Simulation summary

## hexagonal scandium indium bismuth nitride (Sc4InBiN2) [P-6m2], neutral bismuth vacancy, supercell of 32 atoms
r2SCAN meta-GGA results
density of states within about 0.4 eV of the Fermi level: 0.486 states/eV per atom

## tetragonal Y-Au-Pb compound Y2Au2Pb [P4_2/mnm], antimony atom occupying a lead lattice site, on 1 of 8 sublattice sites
GGA-PBEsol results
density of states within about 0.4 eV of the Fermi level: 0.479 states/eV per atom